Computed values

Mn2FeCo (P4mm), -0.75% biaxial strain in the (110) plane by GGA-PBE → unit-cell parameter a 2.811 Å, lattice constant c 5.736 Å, calculated density 8.234 g/cc, avg. NN distance rNN 2.423 Å, shortest Mn–X distance (X in the first shell) 2.427 Å, maximum distance from Mn to its first-shell neighbors 2.489 Å
ordered HgSe0.5Te0.5 (P-4m2), -3% uniaxial strain along [001] by MACE-MPA-0 (machine-learned potential) (remark: without LO-TO splitting) → highest Γ-point phonon frequency 129 1/cm
Ba2HfPbO6 (P4/mmm) by GGA-PBEsol → theoretical minimum direct band gap 1.316 eV
1T-chromium diselenide, -0.75% biaxial strain in the (0001) plane by LDA → D(E) averaged from about 0.2 eV below to about 0.2 eV above EF 0.645 states/eV per atom, avg. Fermi velocity vF 3.193 10⁵ m/s, spin polarisation near the Fermi level 76.58 %, largest single-site spin moment (m_max) 2.258 Bohr magnetons, energy difference ΔE with respect to the unstrained lattice 0.962 meV atom⁻¹, mean in-plane stress (negative in compression) -1.002 GPa
In2Ga2P2SbAs (Pmm2) by GGA-PBE → unit-cell parameter a 4.181 Å, b 4.229 Å, lattice constant c 12.01 Å, calculated density 4.910 g/cc, avg. NN distance rNN 2.522 Å
ZnSnS2 (P4mm) by rev-vdW-DF2 → cell volume per atom 22.5 Å^3/atom
O3-sodium cobalt oxide (R-3m), +1% uniaxial strain along [1-100] by GGA-PBEsol (remark: doubtful) → conduction-band effective mass 1.08 m₀
NaLaSeTe (R3m) by PET-MAD-S 1.6 (machine-learned potential) → cell volume per atom 31.2 Å^3/atom
MgBeSe2 (P63mc) by PBEsol+D3(BJ) (remark: doubtful) → C44 12.19 GPa
B2 VFe by revPBE → D(E) averaged from about 0.2 eV below to about 0.2 eV above EF 1.177 states/eV per atom, avg. Fermi velocity vF 3.040 10⁵ m/s, spin polarisation near the Fermi level 57.51 %, largest single-site spin moment (m_max) 1.371 Bohr magnetons [experimental value: ordered moment 1.14 μB (CsCl type, ordered, for Fe, approximate, derived from sublattice moments of 80% ordered sample)]
BiGeSbTe4 (I-4m2) by GGA-PBE → heat of formation -0.01 eV atom⁻¹
Pb3ZrTi2O9 (Cm) by PBE+rVV10L → harmonic average of the effective mass of holes over crystal directions 0.512 m₀
YSc4GaN6 (Cmmm) by GGA-PBEsol → arithmetic mean of the Voigt and Reuss shear moduli 140.8 GPa, Young's modulus (Voigt–Reuss–Hill average) 341.8 GPa, Poisson's ratio (Hill) 0.214, isotropic aggregate VP 8.731 km s⁻¹, polycrystalline shear wave velocity 5.266 km s⁻¹, θD^el 767.6 K
Sc2GaAlO6 (P-6m2), +0.8% uniaxial strain along [0001] by GGA-PBE → harmonic average of the effective mass of holes over crystal directions 1.184 m₀
PtZr (Pm-3m) by GGA-PBE → theoretical bandgap energy 0.00 eV [experimental value: PtZr (Cmcm): band gap 0 eV (a metal, no gap)]
GaAl2As3 (P3m1), -1.2% biaxial strain in the (0001) plane by GGA-PBEsol → unit-cell parameter a 3.974 Å, lattice constant c 9.908 Å, calculated density 4.270 g/cc, avg. NN distance rNN 2.444 Å, shortest Al–X distance (X in the first shell) 2.441 Å, maximum distance from Al to its first-shell neighbors 2.462 Å